Formula, Case, Functional, Remark, Result
"NH2/NH-terminated β-Si3N4(0001) (6.0 NH2/nm², 6.0 NH/nm²)", "etch step (*N)2(*NH)SiH + HF(g) → (*N)2SiHF···*NH2 (HF adding across the Si-N back bond (to *NH)), lateral cell size: 1.50 nm²", HSE06-D3(BJ)//r2SCAN+rVV10 with a ωB97M-V cluster correction, r2SCAN+rVV10 missed its lab check on barriers; a higher saddle may lie on the way, activation barrier relative to the adsorbed reactants 1.19 eV; E(TS) − E(separated reactants) 0.48 eV; energy barrier for the reverse reaction 0.40 eV
a-SiO2 (4.1 OH/nm²), "reaction O-[C4H12NSi]* + Ru(acac)3 → O-Ru(acac)2* + [C4H12NSi]acac (Ru(acac)3 = tris(acetylacetonato)ruthenium) at a full inhibitor layer of bis(dimethylamino)dimethylsilane (bound by SiMe2(NMe2)2 + H* → SiC4H12N* + C2H7N; 2.1 per nm²), 1.45 nm² periodic slab model", HSE06-D3(BJ)//r2SCAN+rVV10, not checked against measurements; a higher saddle may lie on the way; crowded by its periodic images; one patch of a glass that a learned potential made; the slab has a lower form, activation energy from the adsorbed state 3.84 eV
otherwise H-passivated Si(110) surface, "reaction NH3(g) → NH2* + H* (dissociative adsorption) at two top atoms that surface each other across a trough (bare Si and bare Si), 1.25 nm² simulation cell", r2SCAN+rVV10, this method missed its lab check on barriers, activation barrier relative to the adsorbed state 0.18 eV; apparent activation energy (TS relative to the separated reactants) -1.43 eV; activation energy for the back reaction 1.05 eV
otherwise hydrogen-covered silicon (001)-(2×1) surface, "reaction SiH2Cl* → SiH* + HCl(g) (elimination from an adsorbed fragment; the group's Cl leaves with one of its own H atoms) at the two atoms of one dimer (Ge-SiH2Cl and Ge-H), 2.36 nm² simulation cell", r2SCAN+rVV10, not checked against measurements, "activation barrier relative to the start of the reaction pathway 2.94 eV; energy barrier of the reverse surface reaction, from adsorbed products 0.32 eV; ΔE‡_overall, largest rise from any state to a subsequent one, desorption step included 2.94 eV"